Calculated properties

When an Al atom (in C2H6Al; bonded to 2 C, and to 2 O of the surface) of the adsorbed product of the step O-H* + AlMe3 → O-AlMe2* + CH4 on OH-terminated m-HfO₂(1̄11) (terminal OH: 2.3 nm⁻², bridging OH: 2.3 nm⁻²) (coverage 0.76 × 10¹⁴ cm⁻²) is calculated with PBEsol ΔSCF on r2SCAN+rVV10 geometries (remark: not checked against measurements; the product may have lower forms), the Al 2p3/2 BE shift from Al bound to 3 C in gas-phase TMA is -1.35 eV.
When the nearest metal to an H on metal at an O vacancy holding two H (charge +2) in indium zinc oxide (amorphous, 1 In per 5 Zn) is calculated with HSE06 ΔSCF on r2SCAN geometries (remark: not checked against measurements; a learned potential made the glass; without the cell's charged background, about 0.2 eV higher per unit of positive charge; some sites include a lasting rearrangement of the glass), the mean Zn 2p core-level binding-energy shift over 5 Zn sites (relative to the Zn mean in the defect-free film) is 0.26 eV, the lowest shift in Zn 2p core-electron binding energy (ΔCEBE) among 5 zinc sites, measured from the zinc mean in the defect-free film is 0.12 eV and the Zn 2p core-level binding energy shift relative to the Zn average in the defect-free film (maximum over 5 sites where the atom is Zn) is 0.39 eV.
When the elementary step MoO₂(HBr)(NH)Br* → MoO₂(NH)Br* + HBr* on the Mo/N termination of β-Mo₂N(001) is calculated with r2SCAN+rVV10//rev-vdW-DF2 (remark: this method puts whole depositions too far uphill; the program warned about an electronic state), the reaction energy with each species adsorbed separately is -0.15 eV.
When zb-AlN:Li,P with Li on 8.33% and P on 8.33% of cation sites (σ = 0, single SQS configuration, Al₄₀Li₄P₄N₄₈) is calculated with HSE06 on r2SCAN+rVV10 geometries (remark: not checked against measurements), the total energy relative to the wurtzite structure is -33.0 meV per formula unit.
When a C atom (in C2H8NOTi; bonded to 3 H and N; one of 2 alike) of the adsorbed product of the step (O)2Ti(NMe2)2* + H2O → (O)2Ti(NMe2)(OH)* + HNMe2 (earlier: Ti(NMe2)4 binds at O-H and loses NMe2 as HNMe2, then the grafted group loses NMe2 as HNMe2 to another O-H) on hydroxylated anatase TiO₂ (001) facet with 4.7 singly coordinated OH groups per nm² (coverage 0.78 × 10¹⁴ cm⁻²) is calculated with HSE06 ΔSCF on r2SCAN+rVV10 geometries (remark: its lab check passed, but had no case like this; the real surface's full reconstruction is left out; one NMe2 had taken a further hydrogen beforehand, which the equation doesn't show; the product may have lower forms), the C 1s core-level binding energy (CLBE, from the surface's pre-adsorption vacuum level, aligned to one measured peak) is 292.25 eV.
When a substitutional N impurity at the Se site in MgZn₃Se₄ (P4̄3m, no. 215) (ordered alloy, chemical potentials referenced to the elemental phases) is calculated with r2SCAN with HSE06 band edges (remark: not checked against measurements), the ΔHf (EF = E_VBM + Eg/2) is 2.50 eV and the ground-state defect charge for EF − EV = Eg/2 is -1 e.
When the reaction AlH(acac)* → Al(acac)* + H* on Al/Cu-terminated η2-CuAl(001) (axes b < c < a) (acac: acetylacetonate) is calculated with RPBE//rev-vdW-DF2, the transition-state energy relative to the adsorbed reactant is 1.20 eV.
When the P-4m2 phase of Si₃Ge with titanium substituted for 2.08% of its silicon atoms (7.5×10²⁰ dopants per cm³) (ordered (non-random) alloy, ordered array of neutral dopants, site adjacent to 2 Si and 2 Ge atoms, undoped-host r2SCAN cell, site point group C2v) is calculated with DFT-r2SCAN (remark: not checked against measurements), the ⟨dNN⟩ around Ti is 2.505 Å, the shortest nearest-neighbour bond length at the titanium atom is 2.502 Å, the length of the longest bond between titanium and its nearest neighbours is 2.508 Å, the magnitude of the Ti off-centring from the lattice site is 0.04 Å and the average distance from the original host atom to its nearest neighbors before substitution is 2.379 Å.
We ran transition-state theory on r2SCAN+rVV10 on the reaction Si-C + CH3OH → Si-OCH3 + H-C of one molecule with one Si-C bond in Si₃₂C₁₆O₄₈H₃₂ supercell representing OSG (SiCOH) with one CH₂ bridge per three oxygen bridges (one bond chosen for a low TS, 1.86 Å long, coordination 3 O + 1 C at the attacked Si and 2 H + 2 Si at the leaving C, angles to the bond at that C 110°, 110°, 112°) (remark: not checked against measurements; the glass is a bond-switching model; may be several orders of magnitude too high; no tunnelling or back reaction) and found that its log10 of the first-order rate constant in s⁻¹ at 25 °C for a molecule adjacent to the bond is -15.0 and its lg r at 25 °C (reaction frequency r per bond in s⁻¹, gas uptake equilibrated at 1 bar) is -15.8.
We ran DFT (LDA) on Eu-substituted polar orthorhombic ZrO₂ with Eu on 6.25% of cation sites and 1.56% of the O sites vacant to compensate it (zero stress, one Zr₃₀Eu₂O₆₃ SQS supercell, coherent switching, oxygen moving across the cation planes, Pbcm pathway) (remark: not checked against measurements) and found that its ferroelectric switching barrier is 144.5 meV per formula unit, its E_reversed − E_initial (dopants fixed in place) is 16.8 meV per formula unit and its half the switched polarization along c is 68.5 μC/cm².
When a pair made of a substitutional Hf impurity at the Si site and interstitial O in β-silicon nitride (P6₃/m, no. 176) (charge 0, atom: Hf with 5 N at 1.99 to 2.77 Å and 1 O at 2.03 Å, part of the defect) is calculated with PBEsol ΔSCF on r2SCAN geometries (remark: such values missed their lab check, which had only other elements; the frozen core may make Hf's shifts 10 to 20% too large), the ΔEB(Hf 4f) relative to Hf_Si (q = 0) is -0.06 eV.
We ran RPBE ΔSCF on r2SCAN+rVV10 geometries on a surface Co atom (bonded to H and 9 Co, and to O of the adsorbate; 0.1 Å above the adsorbate-free surface's top heavy atom) beside the adsorbed product of the step OMe* → H2C=O* + H* (earlier: OMe is adsorbed alone) on bare Co(0001) (coverage 1.19 per nm²) (remark: the product may have lower forms; about the mean of a spin-split line) and found that its cobalt 2p3/2 core-electron binding energy shift (ΔCEBE) from the same level in the substrate is -0.15 eV.
We ran DFT-HSE06 on Al on Si's site near the interface of SiO2 on the polar faces of 4H-SiC (3.2 Å into the 4H-SiC from interface 1, the Si face, (0001), of 4H-SiC against SiO2, at a site bonded to 4 C) (remark: one site in one model; a charge may be bound only by the small cell; this method missed its lab check) and found that its position of the 0/-1 charge transition level relative to the valence-band maximum of 4H-SiC is 0.17 eV, its EC − ε(0/-1) of 4H-SiC is 2.96 eV, its thermodynamic transition level ε(0/-1) relative to the valence band maximum of amorphous SiO₂ is 2.31 eV and its trap depth below the conduction band of amorphous SiO₂, 0/-1 transition is 5.16 eV.
We ran DFT-r2SCAN on a free-standing 2.35 nm thick (112) film of Al₃Hf (I4/mmm, no. 139) (D0₂₂ (tI8) structure, thickness 10 atomic layers) (remark: this method missed its lab check on elements' work functions) and found that its WF is 4.05 eV.
We ran DFT-r2SCAN on a Ga atom (bonded to 4 O; 3.94 Å from the defect) at interstitial H (charge -1; as a hydroxyl; nearest metals Zn at 2.2 Å, Zn at 2.4 Å, Ga at 2.5 Å, Ga at 3.0 Å and Ga at 3.0 Å) in amorphous Ga-Zn oxide (Ga:Zn = 1:1) (remark: such values missed their lab check; a learned potential made the glass; metals trap two of the electrons; includes a lasting rearrangement of the glass) and found that its quadrupole interaction constant C_Q of the ⁷¹Ga nucleus is 9.8 MHz and its asymmetry parameter of the nuclear quadrupole interaction is 0.47.
When the etch reaction ScF3(s) + NMe3(g) → ScF3(NMe3)(g) of bulk crystalline ScF₃ (Pm-3m) is calculated with RPBE//r2SCAN+rVV10 (remark: only r2SCAN+rVV10 has a lab check's verdict), the total reaction energy per atom removed is 1.27 eV.
When atomic Cl on N-precovered Ir(111) (3.9 N/nm²) (1.03 nm² surface supercell) is calculated with rev-vdW-DF2, the shortest adsorbate-to-substrate Cl–Ir bond distance is 2.51 Å.
When the gas-phase dissociative electron attachment e⁻ + NbEtF4 → NbEtF3 + F⁻ is calculated with CCSD(T)//ωB97X-D3(BJ) (remark: not checked against measurements), the Eth (thermochemical, 0 K) is 2.07 eV.
When Ti(OH)₃F + H₂O → Ti(OH)₄ + HF (gas-phase protonolysis) is calculated with PBE0-D3(BJ)//ωB97X-D3(BJ) (remark: the same calculation in ωB97M-V missed its lab check on activation energies; the saddle lies below the separated products), the enthalpy of activation at 298 K (singlet pathway, from separated reactants) is 28.1 kJ/mol.
We ran optB88-vdW//rev-vdW-DF2 on CHNC* dissociation into CH* and CN* on the Al/Ru-terminated RuAl(110) surface (remark: not checked against measurements) and found that its reaction energy with each species adsorbed separately is -0.92 eV.
We ran DFT-r2SCAN on a metal with a share of the trapped electrons at an O vacancy (charge 0) in amorphous multicomponent oxide with In, Ga and Zn cations in a mole ratio of 1:3:6 (remark: such values missed their lab check; a learned potential made the glass; some sites may ionize in a larger cell; some sites include a lasting rearrangement of the glass) and found that its maximum absolute ⁷¹Ga quadrupolar coupling constant C_Q among 31 sites where that atom is Ga is 55.9 MHz and its standard deviation (1σ) of the magnitude of the ⁷¹Ga quadrupolar coupling constant C_Q over 31 sites where that atom is Ga is 9.3 MHz.
We ran harmonic transition-state theory on r2SCAN+rVV10//rev-vdW-DF2 on the reaction Al(CH3)2Cl* → Al(CH3)Cl* + CH3* on Al-terminated Al3Ta(110) precovered with 7.2 Br per nm² (1.4 nm² cell) (remark: the same calculation in rev-vdW-DF2 missed its lab check on clean surfaces' barriers; the barrier may be far too high, as the path may not begin at the reactant's lowest pose; the surface itself rearranges; counts from the reactant's rearranged layer; the top may be too high, as its layer is in a higher form than the reactant's; may include a further rebuilding of the surface; may be too fast, as any rise to the separated fragments isn't counted) and found that its log10(reaction probability per collision from the gas) at 300 °C, site blocking by the layer ignored is -12.1.
When the Ni-C pair (Ni on Cu's site and interstitial C) in Cu (copper) (Fm3̄m, no. 225) (periodic simulation cell of 108 sites) is calculated with PBEsol on rescaled r2SCAN geometries (remark: not checked against measurements), the E_bind for the most energetically favourable geometry found (positive if bound) is 0.508 eV.
When diffusion of the N vacancy along the Σ5 (210)[001] symmetric tilt grain boundary in rock-salt ZrN is calculated with DFT-PBEsol (remark: not checked against measurements), the segregation energy referenced to the identical defect in bulk ZrN (negative values favor segregation) is 0.13 eV.